First-principles data

1. monoclinic Na1 O3 Tc1 (P2_1/m): DFT (r2SCAN) volume per atom 10.8 Å^3/atom
2. Ti24Sn12O (P-62m), no spin: DFT (r2SCAN) ΔE_f -0.46 eV/atom
3. Ga2Al7 (P4/mmm): DFT (r2SCAN) volume per atom 16.4 Å^3/atom
4. tetragonal Li1 Mn1 O10 Sb3 (P4_2nm): r2SCAN+U ΔE_f -1.73 eV/atom